Calculated properties

compound  space group  method  result
SrAgGaSn2  I-4m2, tetragonal  r2SCAN meta-GGA  ε2^inter(0.5 eV) 71; ε2^inter(0.75 eV) 32; ε2^inter(1 eV) 19; ε2^inter(1.25 eV) 21; ε2^inter(1.5 eV) 26; ε2^inter(2 eV) 23
CuAlBr4  P-42c  r2SCAN+rVV10  shear modulus μ 9.7 GPa; modulus of elasticity 24.6 GPa; ν 0.27; mass per unit volume 4.08 g cm⁻³; K 17.3 GPa; universal anisotropy index A^U 1.4
Sc3PdPtIn3  P-6, hexagonal  r2SCAN meta-GGA  intensity reflection coefficient at 450 nm 47 %; intensity reflection coefficient at 550 nm 55 %; intensity reflection coefficient at 633 nm 60 %; intensity reflection coefficient at 650 nm 61 %
Nb5Mn4P4  I4/m, tetragonal  r2SCAN meta-GGA  volume scaling exponent of the magnetic moment 2.73; K 185 GPa
Mg6ZnIn5  P2/m, monoclinic  r2SCAN meta-GGA  PDOS(EF) of zinc 3d orbitals per eV per atom of Zn 0.007; PDOS(EF) of indium 5s orbitals per eV per atom of In 0.092; PDOS(EF) of indium 5p orbitals per eV per atom of In 0.44
ScZr3Zn6  P21/m, monoclinic  r2SCAN meta-GGA  heat of formation -0.28 eV/atom
HgCo(CO3)2  R-3, rhombohedral  r2SCAN+U  calculated energy band gap 2.12 eV
Li3Sc3SiS8  R-3m, rhombohedral  HSE06 hybrid DFT  calculated smallest direct band-gap energy Eg,dir 1.61 eV; calculated band gap including spin-orbit coupling 1.58 eV